- dication [Zn(C6H5N3)2(H2O)4]²⁺ in water, octahedral, singlet, ligand bound by 2 ring N, protonated at ring N ×2; ligand, in any protonation state: benzotriazole: B3LYP-D4/C-PCM with 12 explicit outer waters (remark: a structure keeps a stray imaginary mode) Zn–N(ligand ring) bond length (mean) 2.139 Å, Zn–water bond distance (avg.) 2.171 Å, number of H-bonds donated by the solute to the outer waters 9, number of solute–outer water hydrogen bonds with the solute as acceptor 5